Simulation summary

step RuF₅* + Zn* → RuF₄* + ZnF* on Ru(0001) with a preadsorbed Zn coverage of 15.7 nm⁻², simulation cell of 1.02 nm² in the surface plane | harmonic transition-state theory on optB88-vdW//rev-vdW-DF2 (remark: the same calculation in rev-vdW-DF2 missed its lab check on clean surfaces' barriers; an adsorbed state may be short-lived; it may split as it lands; the barrier may be too low, as DFT didn't follow the whole path; no saddle, as the path falls straight to the products; may be too fast, as any rise to the separated fragments isn't counted) | log10 of the forward rate constant in site⁻¹ s⁻¹ at 200 °C and unit coverages: 12.1 | log10 of the forward rate constant in site⁻¹ s⁻¹ at 300 °C and unit coverages: 12.1 | log10 of the forward rate constant in site⁻¹ s⁻¹ at 400 °C and unit coverages: 12.1
the reaction Ir(CH2CHCH2)3* → Ir(CH2CHCH2)2* + CH2CHCH2* on Ir(111) precovered with 5.6 CO per nm², 1.61 nm² cell | harmonic transition-state theory on rev-vdW-DF2 (remark: this method missed its lab check on clean surfaces' barriers; the barrier may be too high, as the path starts above the reactants' lowest state; no saddle was found on the path; may be too fast, as any rise to the separated fragments isn't counted) | log10 of the rate constant of the forward reaction in s⁻¹ at 200 °C: 7.2 | log10 of the rate constant of the forward reaction in s⁻¹ at 300 °C: 8.4 | log10 of the rate constant of the forward reaction in s⁻¹ at 400 °C: 9.2